Computed values

Formula	Space group	Case	Functional	Softest optical mode frequency at q = 0 (negative if unstable) [cm-1]
Sr2Bi2O7	Imma	-1% biaxial strain in the (010) plane	PBEsol	33.13
orthorhombic SrCaNb₂B₈	Immm	-	PET-OMat-S (machine-learned potential)	150.3
orthorhombic TaW₃Mo₄	Pmmm	+1.5% biaxial strain in the (100) plane	PBEsol	97.37
tetragonal Sc₂S	P4/nmm	+0.75% biaxial strain in the (100) plane	PBEsol	93.73